1. rhombohedral Bi2Se3, Pb atom occupying a Bi lattice site (PbBi): DD-RSH-CAM shortest Pb–Se bond length, q = -1 2.96 Å, Pb dopant offset from the lattice site at q = -1 0.07 Å